Computed values

trigonal IrGe4 (P3_121, no. 152), neutral missing Ir atom (V_Ir), Ir-rich
functional: r²SCAN
energy of formation: 3.78 eV

monoclinic ZrV2Te6 (C2/m, no. 12)
functional: r2SCAN+rVV10
exfoliation energy E_exf with the layer frozen at its bulk geometry: 25.9 meV/Å^2
bulk layer spacing d: 6.55 Å
shortest distance between atoms in adjacent layers: 3.64 Å

monoclinic Li4Ca2MgSi2N6(1 1 -1) slab (C2/m, no. 12), terminated by Li over LiCaN, from the bulk band edges
functional: r²SCAN
electron affinity (EA): 0.00 eV

cubic Nb3Rh(1 1 0) slab (Pm-3n, no. 223), terminated by Nb over Rh
functional: r²SCAN
work function Φ: 3.69 eV

cubic La3MgO(1 1 0) slab (Pm-3m, no. 221), terminated by 2 La over LaMgO and, on the other side, terminated by LaMgO over 2 La
functional: r2SCAN+rVV10
mean E_surf: 1.18 J/m²
mean surface stress (f_xx + f_yy)/2 (tension positive): 0.9 N/m

Sr0.25Ba1.75SiO4 (Pnma, no. 62), random-alloy phase
functional: HSE06
calculated E_gap with SO coupling: 6.41 eV
calculated band-gap bowing: -0.13 eV

Pd4Se (P-421c), (100) surface, ending in half a plane of Se over Pd
functional: r²SCAN
surface energy σ: 1.20 J/m²

2H-WS2 (P63/mmc), vacancy of W next to a vacancy of W
functional: r²SCAN
complex binding energy ((V_W-V_W)^× formed from V_W^× + V_W^×, positive means attraction): 2.09 eV